Computed values

crystal & space group & system & method & remark & result \\
\hline
ZnInGaO$_{4}$ & R3m & Be replacing Ga, ordered approximant, net defect charge -1 e, 1×10²⁶ defects/m³, e-ph scattering omitted & HSE06 (partly with r2SCAN force constants) + T-matrix and Boltzmann transport & the same calculation in r2SCAN missed its lab check on dopants that give free carriers; the real, disordered material conducts heat much less well & mean phonon-defect scattering rate from the mass change alone (1.5 THz) 0.34 ns⁻¹; mean phonon-defect scattering rate from the mass change alone (4 THz) 3.6 ns⁻¹ \\
C & Fd-3m & substitutional La, charge state q = 0, spin S = 1/2, defect density 1×10²⁰ cm⁻³ & HSE06 (partly with r2SCAN force constants) + T-matrix and Boltzmann transport & the same calculation in r2SCAN missed its lab check; leaves out scattering by the defect's spin or reorientation; rough, as its electronic state depends on the k-points; the force constants are rough & mean phonon-defect scattering rate from the mass change alone (4 THz) 9.3 ns⁻¹; mean phonon-defect scattering rate from the mass change alone (6 THz) 240 ns⁻¹; mean phonon-defect scattering rate from the mass change alone (8 THz) 710 ns⁻¹; mean phonon-defect scattering rate from the mass change alone (12 THz) 96 ns⁻¹; mean phonon-defect scattering rate from the mass change alone (16 THz) 59 ns⁻¹; mean phonon-defect scattering rate from the mass change alone (24 THz) 75 ns⁻¹ \\
4H-SiC & - & Gd replacing C, 4H structure, gadolinium relaxes away from the quasi-cubic carbon site, net charge +2, 1 electron unpaired, 1 × 10^20 defects/cm^3, ignoring scattering by free carriers & PBEsol (partly with r2SCAN force constants) + T-matrix and Boltzmann transport & the same calculation in r2SCAN missed its lab check on dopants that give free carriers; leaves out scattering by the defect's spin or reorientation; from a small supercell, whose images affect the defect strongly; rough, as its distortion may be an artifact of one k-point & mean phonon-defect scattering rate from the mass change alone (2 THz) 3.4 ns⁻¹; mean phonon-defect scattering rate from the mass change alone (3 THz) 38 ns⁻¹; mean phonon-defect scattering rate from the mass change alone (4 THz) 480 ns⁻¹; mean phonon-defect scattering rate from the mass change alone (6 THz) 150 ns⁻¹; mean phonon-defect scattering rate from the mass change alone (8 THz) 63 ns⁻¹; mean phonon-defect scattering rate from the mass change alone (12 THz) 85 ns⁻¹ \\
α-Al2O3 & R-3c & Hf on Al's site, charge -1, no free-carrier scattering, 1e20 defects/cm³ & HSE06 (partly with r2SCAN force constants) + T-matrix and Boltzmann transport & the same calculation in r2SCAN missed its lab check on dopants that give free carriers & mean phonon-defect scattering rate from the mass change alone (2 THz) 4.0 ns⁻¹; mean phonon-defect scattering rate from the mass change alone (3 THz) 62 ns⁻¹; mean phonon-defect scattering rate from the mass change alone (4 THz) 550 ns⁻¹; mean phonon-defect scattering rate from the mass change alone (6 THz) 85 ns⁻¹; mean phonon-defect scattering rate from the mass change alone (8 THz) 69 ns⁻¹; mean phonon-defect scattering rate from the mass change alone (12 THz) 42 ns⁻¹ \\